r²SCAN gives VMn5Ru6 (#65) a 44 component of the elastic stiffness tensor in Voigt notation of 148 GPa, a 55 component of the elastic stiffness tensor in Voigt notation of 148 GPa and a 66 component of the elastic stiffness tensor in Voigt notation of 76.3 GPa.